Task: estimate the r2SCAN+rVV10 result for the reaction O-H* + Ru(tmm)(CO)3 → O-Ru(CO)3(tmm·H)* (Ru(tmm)(CO)3 = tricarbonyl(trimethylenemethane)ruthenium) at a full inhibitor layer of acetic acid (bound by AcOH + OH* → C2H3O2* + H2O; 3.4 per nm²) on amorphous SiO2 with 4.1 OH/nm² (1.45 nm² periodic slab model) (remark: an unconfirmed saddle; one patch of a glass that a learned potential made; the slab has a lower form).
Answer: Bader charge of the reacting O atom at the transition state -1.53 e, Bader charge of the reacting H atom at the transition state 0.37 e, Bader charge of the reacting Ru atom at the transition state 0.94 e and Bader charge of the reacting C atom at the transition state -0.28 e